Simulation summary

hydroxylated α-Al2O3(0001), with 15.3 bridging OH per nm², reaction O-H* + W(NtBu)2(NMe2)2 → O-W(NtBu)2(NMe2)* + HNMe2 (first ligand exchange), 1.37 nm² cell
functional: HSE06-D3(BJ)//r2SCAN+rVV10
remark: r2SCAN+rVV10 missed its lab check on barriers; a lower path may exist; other bonds change too
reverse barrier from the adsorbed products: 0.48 eV

Au(111) surface, no adsorbates or surface termination groups, reaction SiMe3(NMe2) → SiMe3* + NMe2* (dissociative adsorption), 1.16 nm² surface cell
functional: r2SCAN+rVV10
remark: this method missed its lab check on barriers; a structure isn't fully relaxed
reverse activation barrier E_a(rev): 0.55 eV

α-cristobalite SiO2(101) slab terminated by 4.9 single Si–OH groups per nm² of surface, etch step (*O)SiF3 + HBr(g) → *OH + SiBrF3(g) (HBr breaking the last Si-O back bond; once the site has reacted with 2 HF), 1.63 nm² surface cell
functional: RPBE//r2SCAN+rVV10
remark: r2SCAN+rVV10 missed its lab check on barriers; a higher saddle may lie on the way; the saddle covers only a later part of the step; the saddle covers only part of the step
reverse barrier from the adsorbed products: 1.23 eV

β-Si3N4(0001) bearing 6.0 NH2 groups and 6.0 NH groups per nm², reaction N-MoCl4* + NH3 → N-MoCl3(NH2)* + HCl (co-reactant's ligand exchange; following N-H* + MoCl5 → N-MoCl4* + HCl; the grafted Mo is bonded to one N of the surface; one surface proton has also moved), 1.50 nm² surface cell
functional: HSE06-D3(BJ)//r2SCAN+rVV10
remark: r2SCAN+rVV10 missed its lab check on barriers; other bonds change too
reverse barrier from the adsorbed products: 0.53 eV
energetic span δE, max(E_j − E_i) with state j after state i, desorption included: 1.55 eV

SiO2 on a Si(001) substrate, Si dangling bond (backed by three Si, a model of the Pb1 centre) near the interface, 0.6 Å into the Si from interface 2, total charge 0, reaction: Si-H + H2O → Si-OH + H2
functional: HISS
remark: one path at one site in one model; the products have a lower arrangement; not checked against measurements
backward barrier: 1.69 eV
energy change of the reaction (products minus reactants): -0.05 eV

Si₂Ge≡Ge• centre near the SiO2/relaxed Si0.5Ge0.5(001) interface, 0.9 Å into the Si0.5Ge0.5 from interface 1, total charge 0, reaction: Ge• + H2O → Ge-OH + H
functional: HISS
remark: one path at one site in one model; the released atom ends up bonded, not free; the products have a lower arrangement; not checked against measurements
backward barrier: 0.52 eV
energy change of the reaction (products minus reactants): 0.71 eV

an O vacancy near the interface of amorphous Al2O3 on amorphous In3GaZn2O8, 2.6 Å into the amorphous In3GaZn2O8 from interface 1, total charge +1, reaction: H in the O vacancy → the vacancy + H on a nearby anion
functional: DFT-HSE06
remark: one path at one site in one model; an end point may not be fully relaxed; more than one step, with one saddle converged; the products have a lower arrangement; not checked against measurements
backward barrier: 1.34 eV

uncovered monoclinic HfO2 (-111), etch step *HfBr + HBr(g) → *HfBr-Br + H (on 1 O) (HBr splitting its H-Br bond; once the site has reacted with 1 HBr), 1.31 nm² surface cell
functional: ωB97M-V//r2SCAN+rVV10
remark: not checked against measurements; the product isn't quite the equation's; the saddle may be that of another motion
E_TS − E_intermediate for the reverse step: 0.68 eV

Si(100)-(2×1), with one Cl on each dimer atom, etch step (*Si)2(*SiCl)Si• + IF5(g) → (*Si)2(*SiCl)SiF + IF4(g) (the dangling bond taking F from IF5), 1.18 nm² cell
functional: HSE06-D3(BJ)//r2SCAN+rVV10 with a ωB97M-V cluster correction
remark: r2SCAN+rVV10 missed its lab check on barriers; its electronic state is in doubt; semilocal DFT tends to lower or remove radicals' barriers
reverse barrier from the adsorbed products: 2.27 eV
highest overall barrier between any state and a later state, with the desorption step counted: 0.36 eV

Si0.5Ge0.5(100)-(2×1) with one Cl per dimer atom, etch step (*Ge)(*Si)SiCl2 + HCl(g) → (*Si)SiCl3 + *GeH (HCl breaking the Si-Ge back bond; once the site has reacted with 1 Cl2), 1.22 nm² surface cell
functional: RPBE//r2SCAN+rVV10
remark: r2SCAN+rVV10 missed its lab check on barriers; a lower path may exist; includes the strain of a crowded layer; one random arrangement of the alloy; other bonds change too
barrier height for the reverse reaction: 1.23 eV

an O vacancy near the interface of amorphous Al2O3 on amorphous InGa3Zn2O8, 1.2 Å into the amorphous Al2O3 from interface 1, total charge 0, reaction: the O vacancy + H2 → 2 H on its cations
functional: DFT-HSE06
remark: one path at one site in one model; the products have a lower arrangement; not checked against measurements
backward barrier: 0.87 eV
energy change of the reaction (products minus reactants): -0.36 eV

bare AlN(10-10), etch step *AlBr + HBr(g) → *AlBr-Br + H (on 1 N) (HBr splitting its H-Br bond; once the site has reacted with 1 HBr), 0.93 nm² cell
functional: r2SCAN+rVV10
remark: not checked against measurements; a barrierless path may exist; the product isn't quite the equation's
back-reaction barrier from an intermediate: 2.53 eV

a regular In-O bond near the interface of amorphous Al2O3 on bixbyite In2O3(001), 0.6 Å into the bixbyite In2O3 from interface 2, total charge 0, reaction: In-O + H2O → In-OH + H-O
functional: RPBE
remark: one path at one site in one model; not checked against measurements
backward barrier: 0.28 eV

regular O atom near the interface of amorphous Al2O3 on β-Ga2O3(-201), 2.6 Å into the amorphous Al2O3 from interface 2, total charge +1, reaction: O-H → H on another O, sought towards the channel's middle
functional: DFT-HSE06
remark: one path at one site in one model; the products have a lower arrangement; not checked against measurements
backward barrier: 0.73 eV
energy change of the reaction (products minus reactants): -0.52 eV

Si dangling bond back-bonded to two N and one O near the Si2N2O/Si(001) interface, 3.5 Å into the amorphous Si2N2O from interface 1, total charge +1, reaction: among the atoms of Si-H + H on an anion, a step that breaks O-H and forms H-H
functional: DFT-r2SCAN
remark: one path at one site in one model; a more direct path may be much lower; the H2 is bound to the site; the end was held apart, and is no minimum; a doubtful saddle; no saddle lies above both ends; not checked against measurements
backward barrier: 0.00 eV

O-vacancy defect near the interface of an amorphous Al2O3 film on amorphous InGaZn4O7, 6.7 Å into the amorphous InGaZn4O7 from interface 2, total charge 0, reaction: the O vacancy + H2 → 2 H on its cations
functional: DFT-r2SCAN
remark: one path at one site in one model; the products have a lower arrangement; not checked against measurements
backward barrier: 0.88 eV
energy change of the reaction (products minus reactants): -0.12 eV

an As dangling bond (backed by one As, one Ga and one In) near the interface of Al2O3 on As-terminated In0.5Ga0.5As(001), 1.4 Å into the In0.5Ga0.5As from interface 2, the lower As-terminated (001) face of In0.5Ga0.5As against Al2O3, total charge 0, reaction: among the atoms of As• + H2O, a step that breaks O-H and forms As-H
functional: DFT-HSE06
remark: one path at one site in one model; a more direct path may be much lower; not checked against measurements
backward barrier: 0.32 eV

N vacancy close to the Si3N4/Al0.25Ga0.75N interface for the two polar orientations of Al0.25Ga0.75N, 3.9 Å into the Al0.25Ga0.75N from interface 1, the metal face, (0001), of Al0.25Ga0.75N against Si3N4, total charge +2, reaction: H in the N vacancy → the vacancy + H on a nearby anion
functional: DFT-HSE06
remark: one path at one site in one model; the products have a lower arrangement; not checked against measurements
backward barrier: 0.87 eV
energy change of the reaction (products minus reactants): 1.39 eV

H-covered 4H-SiC(0001), reaction H* + H* → H2(g) (recombinative desorption) at two neighbouring top atoms (Si-H and Si-H), 0.98 nm² cell
functional: ωB97M-V//r2SCAN+rVV10
remark: r2SCAN+rVV10 missed its lab check on barriers; a spin crossing wasn't calculated; a structure isn't fully relaxed; its electronic state is in doubt
reverse barrier from the adsorbed products: 0.03 eV

a Ga dangling bond (backed by three N) near the interface of SiO2 on the polar faces of Al0.25Ga0.75N, 0.6 Å into the Al0.25Ga0.75N from interface 1, the metal face, (0001), of Al0.25Ga0.75N against SiO2, total charge 0, reaction: Ga• + HF → Ga-F + H
functional: RPBE
remark: one path at one site in one model; the released atom ends up bonded, not free; an end point may not be fully relaxed; a doubtful saddle; no saddle lies above both ends; more than one step, with one saddle converged; the path dips below its end; not checked against measurements
backward barrier: 0.88 eV

(2×1) Ge(100) with one hydrogen atom chemisorbed on each atom of the surface dimers, etch step (*Ge)2(*GeH)GeF + HF(g) + NH3(g) → (*Ge)(*GeH)GeF2 + *GeH + NH3(g) (HF breaking the Ge-Ge back bond, with NH3 as the proton's relay), 1.28 nm² surface cell
functional: rev-vdW-DF2//r2SCAN+rVV10
remark: r2SCAN+rVV10 missed its lab check on barriers; a higher saddle may lie on the way; the saddle covers only a later part of the step; the saddle covers only part of the step
reverse barrier from the adsorbed products: 0.49 eV

Ge dangling bond (back-bonds to two Ge and one Si) near the interface of SiO2 on strain-relaxed Si0.25Ge0.75(001), 0.5 Å into the Si0.25Ge0.75 from interface 2, total charge 0, reaction: Ge-H → bare Ge + H in a nearby bond
functional: DFT-HSE06
remark: one path at one site in one model; the products have a lower arrangement; this method missed its lab check
backward barrier: 0.76 eV
energy change of the reaction (products minus reactants): 1.62 eV

SiO2 on Si0.75Ge0.25(110) coherently strained to Si, Si dangling bond (backed by three Si, a centre of the Pb family) near the interface, 0.7 Å into the Si0.75Ge0.25 from interface 2, total charge +1, reaction: Si-H → bare Si + H in a nearby bond
functional: DFT-r2SCAN
remark: one path at one site in one model; an end point may not be fully relaxed; the same calculation in HSE06 missed its lab check
backward barrier: 0.62 eV

a Si dangling bond (backed by two C and one N) near the interface of nitrided SiO2 on 4H-SiC(11-20), 0.6 Å into the 4H-SiC from interface 2, total charge +1, reaction: Si-H → bare Si + H in a nearby bond
functional: DFT-HSE06
remark: one path at one site in one model; the bonds that change differ from those named; an end point may not be fully relaxed; this method missed its lab check
backward barrier: 0.21 eV